compound, symmetry, case, measured, theory, remark, result
(10-11)-oriented Ta6V7 surface, R-3m, 12.8 Å film, -, PBEsol, -, surface energy 2.95 J/m2
Sr2ZnPAs, -, "(100) film, about 14 Å thick (on the ordered crystal's own axes), with N for the outermost P", -, r²SCAN, -, ionization energy 2.68 eV
ZrCo2Ni4, I4/mmm, -, -, HSE06, -, net magnetic moment 0.70 μB/atom
Al3Ga3As2Sb4, C222, -, -, PBEsol, -, volume 21.3 Å³/atom
(010)-oriented TiCoAs surface, Pnma, 5.5 Å film, -, PBEsol, -, surface energy 2.46 J/m2
(110)-oriented BaSrCrO4 surface, P21/m, 8.0 Å film, -, r2SCAN+rVV10, -, net magnetic moment 0.29 μB/atom
Pb2CdS3, Immm, -, -, HSEsol, -, calculated band gap 1.07 eV
In2Ga3As5, Cm, "neutral gallium self-interstitial, 30-atom cell", "Ga0.6In0.4As (alloy, F-43m): band gap 0.9 eV (polycrystal, direct, n-type, extrapolated to 0 K, optical absorption)", optB88-vdW, -, calculated widest gap near the Fermi level 0.257 eV; calculated gap between filled and empty levels 0.000 eV
ilmenite NiTiO3, R-3, "hafnium dopant on a titanium site, 1 in 8", -, r2SCAN+rVV10, not the ground state, calculated widest gap near the Fermi level 2.202 eV; calculated gap between filled and empty levels 2.202 eV
BaPt2Al2, Cmme, -, -, mBEEF, -, density of states within about 0.4 eV of the Fermi level 0.536 states/eV per atom
Rh3Pd, P4/mmm, -, -, PET-OMat-S (machine-learned potential), -, formation energy 0.04 eV/atom
η-Nb3Cr3C, -, "hafnium dopant on a niobium site, 1 in 12", -, r²SCAN, "doubtful: the average over energy may be far from the value at the Fermi level itself, and can even change the other way", density of states within about 0.4 eV of the Fermi level 0.681 states/eV per atom
Sr2RuZnO6, C2/m, -, -, HSE06, -, largest spin moment on one atom 1.386 μB
BeZnSe2, P-4m2, "neutral Zn vacancy, 32-atom cell", -, r²SCAN, "doubtful: the moment doesn't fit the electron count, so bands are partly filled on this k-mesh", net spin moment of the cell 1.624 μB; largest spin moment on one atom 0.183 μB
Y4AsTe3, I4/mmm, -, -, rev-vdW-DF2, doubtful: it includes the strain energy of another functional's geometry, formation energy -1.43 eV/atom
Sc8C3NS3, R-3m, "neutral carbon-on-sulfur antisite, 30-atom cell", -, LDA, "doubtful: the average over energy may be far from the value at the Fermi level itself, and can even change the other way", density of states within about 0.4 eV of the Fermi level 0.302 states/eV per atom
(11-20)-oriented CsLuTe2 surface, R-3m, 8.8 Å film, -, LDA, doubtful: it includes the strain energy of another functional's geometry, surface energy 0.46 J/m2
MgPbTeSe, P-1, -, -, r²SCAN, -, hole mass (harmonic mean over directions) 0.670 m_e
Nb4SnSe8, F-43m, -, -, PBE0, -, calculated widest gap near the Fermi level 0.735 eV; calculated gap between filled and empty levels 0.403 eV
Ti2C, P-3m1, -, -, PBEsol, -, formation energy -0.67 eV/atom
LuLi4Ag, P6/mmm, -, -, PBEsol, -, volume 18.7 Å³/atom
RbTlS, P3m1, "(11-20) surface, 4.3 Å film", -, r2SCAN+D3(BJ)-ATM, -, surface energy 0.29 J/m2
Zr2PdPt3Si4, C222, -, -, LDA, doubtful: it includes the strain energy of another functional's geometry, energy of mixing from ZrPt2Si2 and ZrPd2Si2 in the I4/mmm structure -8.568 meV/atom
Ga4TeSe3, Pmn21, "neutral Se vacancy (site 1 of 3), 32-atom cell, from the pure elements", -, SevenNet-0+D3(BJ) (machine-learned potential), -, formation energy 2.45 eV
4Hb-TaSe2, P63/mmc, -, -, SCAN+rVV10, -, density of states within about 0.4 eV of the Fermi level 0.527 states/eV per atom
MgTiTa2O8, C2, "bismuth dopant on a titanium site, 1 in 4", -, TM, -, net spin moment of the cell 1 μB; largest spin moment on one atom 0.174 μB
(0001)-oriented Ca2RuZn6 surface, P-3m1, 17.4 Å film, -, PET-OMAD-S (machine-learned potential), -, surface energy 0.86 J/m2
Ga6AlN7, Cm, "neutral gallium vacancy (site 3 of 6), 28-atom cell, from the pure elements", -, WC, doubtful: it includes the strain energy of another functional's geometry, formation energy 7.71 eV
Rb2K2CdBi2, R-3m, -, -, B3LYP, -, calculated widest gap near the Fermi level 1.304 eV; calculated gap between filled and empty levels 1.304 eV
(001)-oriented Au3CuGa2 surface, Pmmn, 10.8 Å film, -, r²SCAN, -, work function 4.51 eV
Al3GaBP5, Cm, -, -, HSE06, -, calculated band gap 1.77 eV
Ti5Rh3, Im-3m, "cobalt dopant on a rhodium site, 1 in 12", -, r²SCAN, -, substitution energy 1.37 eV